Computed values

[LC-ωPBE-D3(BJ)/SMD//B3LYP-D4] aqueous cleavage of the Si-O bond of Si-OH at a corner of the cage Si4O6, whose other corners bear H (a cluster model of SiO2) by water, in neat water with 3 additional explicit waters, associative route (remark: this method missed its lab check): maximum Gibbs energy rise from the reactants or any minimum to a later transition state at 25 °C = 46.0 kJ/mol, log10 of the per-bond transition state theory rate in s⁻¹ at 25 °C in pure H2O = 4.7
[ωB97M-V/SMD//B3LYP-D4] the aqueous cleavage of the Si-N bond of Si(OH)3-NHSiH3 (a cluster model of silicon nitride) by acid hydrolysis with H3O⁺, 4 further explicit waters, etchant at 1 mol/L, associative path (remark: this method missed its lab check; ωB97M-V's Si-N barriers are far below those from measured etch rates): maximum Gibbs energy rise from the reactants or any minimum to a later transition state at 25 °C = 33.5 kJ/mol, log10 of the Eyring rate constant per bond (s⁻¹) at 25 °C and 1 M etchant = 6.9, dilute-limit log k at 25 °C (k = second-order Eyring rate constant per bond in M⁻¹ s⁻¹) = 6.9
[PBE0-D3(BJ)/SMD//B3LYP-D4] HF₂⁻ etching step breaking the Si-H bond of SiH-H on an edge of a ten-atom silicon cage cluster (H-capped, (100)-face-like), aqueous, extra explicit waters: 3, etchant: 1 M, mechanism: associative (remark: this method missed its lab check): maximum Gibbs energy rise from the reactants or any minimum to a later transition state at 25 °C = 86.8 kJ/mol, log10 of the Eyring rate constant per bond (s⁻¹) at 25 °C and 1 M etchant = -2.4
[PBE0-D3(BJ)/SMD//B3LYP-D4] wet chemical oxidation of the Si-Si bond of Si(SiH₃)₂(OH)-SiH₃ (Si cluster model) with aqueous H₂O₂, 1 further explicit water, etchant at 1 mol/L, an alternative to the lowest path found, one-step oxidation (remark: this method missed its lab check): maximum Gibbs energy rise from the reactants or any minimum to a later transition state at 25 °C = 132.6 kJ/mol
[ωB97M-V/C-PCM//B3LYP-D4] the aqueous cleavage of the Ti-N bond of Ti(OOH)(OH)2-NHTi(OH)3 (a cluster model of titanium nitride in peroxide) by HO2⁻ (keeping its O-O bond), 3 further explicit waters, etchant at 1 mol/L, an alternative to the lowest path found, a path on which the metal first binds the new group (remark: this method missed its lab check; the metal has fewer neighbors than in many solids, so may react far more easily than its film; the metal may hold too few waters; ωB97M-V's barriers on metals are below measured ones; forms with a further bridge, which can be much lower, were left out): maximum Gibbs energy rise from the reactants or any minimum to a later transition state at 25 °C = 38.1 kJ/mol
[ωB97M-V/C-PCM//B3LYP-D4] cleavage of the Si–H bond in the Si(OSiH₃)(SiH₃)₂–H cluster model of native silicon oxide by NH₂O⁻ in aqueous solution, microsolvated by 3 extra waters, 1 mol/L etchant, associative route, not the most favorable path found (remark: this method missed its lab check): maximum Gibbs energy rise from the reactants or any minimum to a later transition state at 25 °C = 68.1 kJ/mol
[ωB97M-V/SMD//B3LYP-D4] wet-etch step in which aqueous OH⁻ breaks the Sn-O bond of the SnO₂ cluster model SnF₃-OSn(OH)₃, microsolvated by 3 additional H2O, c(etchant) = 1 mol/L, bond hydrolysis (remark: this method missed its lab check; the metal has fewer neighbors than in many solids, so may react far more easily than its film; the metal may hold too few waters; ωB97M-V's barriers on metals are below measured ones; forms with a further bridge, which can be much lower, were left out): maximum Gibbs energy rise from the reactants or any minimum to a later transition state at 25 °C = 69.5 kJ/mol, log10 of the Eyring rate constant per bond (s⁻¹) at 25 °C and 1 M etchant = 0.6
[ωB97M-V/C-PCM//B3LYP-D4] germanium–chlorine bond cleavage in Ge(OH)₃-Cl by H₃PO₄ under aqueous conditions, extra explicit waters: 3, etchant: 1 M, mechanism: associative (remark: this method missed its lab check): maximum Gibbs energy rise from the reactants or any minimum to a later transition state at 25 °C = 43.4 kJ/mol, log10 of the Eyring rate constant per bond (s⁻¹) at 25 °C and 1 M etchant = 5.2
[ωB97M-V/SMD//B3LYP-D4] the aqueous cleavage of the Si-N bond of Si(OH)F2-NHSiH3 (a cluster model of silicon nitride) by H3PO4 with H3O⁺, 3 further explicit waters, etchant at 1 mol/L, its parts already together, associative path (remark: this method missed its lab check; ωB97M-V's Si-N barriers are far below those from measured etch rates): maximum Gibbs energy rise from the reactants or any minimum to a later transition state at 25 °C = 51.3 kJ/mol, log10 k (Eyring, per bond, k in s⁻¹, 25 °C, 1 M preassociated etchant) = 3.8
[LC-ωPBE-D3(BJ)/SMD//B3LYP-D4] aqueous Hf(OH)₃-OHf(OH)₃ + H₃PO₄ reaction (Hf–O cleavage, HfO₂ cluster model), microsolvated with 1 extra explicit H₂O, c(etchant) = 1 mol L⁻¹, new group adds to the metal first (remark: this method missed its lab check; the metal has fewer neighbors than in many solids, so may react far more easily than its film; the metal may hold too few waters; ωB97M-V's barriers on metals are below measured ones; forms with a further bridge, which can be much lower, were left out): largest free energy barrier at 25 °C measured from the reactants or any preceding on- or off-pathway minimum = 54.9 kJ/mol, log10 of the Eyring rate constant per bond (s⁻¹) at 25 °C and 1 M etchant = 3.2
[r2SCAN-D4/SMD//B3LYP-D4] the aqueous oxidation of the Si-Si bond of SiH2(SiH3)-SiH3 (a cluster model of silicon) by H2O2, 2 further explicit waters, etchant at 1 mol/L, multistep oxidation (remark: this method missed its lab check): maximum Gibbs energy rise from the reactants or any minimum to a later transition state at 25 °C = 117.3 kJ/mol, log10 of the Eyring rate constant per bond (s⁻¹) at 25 °C and 1 M etchant = -7.8
[ωB97M-V/C-PCM//B3LYP-D4] wet-etch step in which aqueous OH⁻ breaks the Hf-O bond of the HfO₂ cluster model HfF₃-OHf(OH)₃, microsolvated by 3 additional H2O, c(etchant) = 1 mol/L, bond hydrolysis (remark: this method missed its lab check; the metal has fewer neighbors than in many solids, so may react far more easily than its film; the metal may hold too few waters; ωB97M-V's barriers on metals are below measured ones; forms with a further bridge, which can be much lower, were left out): maximum Gibbs energy rise from the reactants or any minimum to a later transition state at 25 °C = 79.6 kJ/mol, log10 of the Eyring rate constant per bond (s⁻¹) at 25 °C and 1 M etchant = -1.2